- MnNiRhSn in I-4m2: r²SCAN abs(CQ) for Ni 8.04 MHz, highest ν_NQR(Ni) 4.02 MHz, rhodium electric field gradient (Vzz) 0.59 ×10²¹ V/m², Rh quadrupolar asymmetry parameter ηQ 0.00, tin electric field gradient (Vzz) -0.23 ×10²¹ V/m², Sn quadrupolar asymmetry parameter ηQ 0.00
- tetragonal CaCeO2Te in I4mm: r2SCAN shifted to the HSE06 gap + spin-orbit coupling calculated absorption onset energy minus bandgap 0.08 eV, absorption threshold for vertical transitions at α = 10 μm⁻¹ 1.11 eV, direct-transition absorption coefficient α(589 nm) 26 per μm, limiting efficiency of a 0.5-micrometre-thick solar cell based on the direct absorption spectrum 25.1 %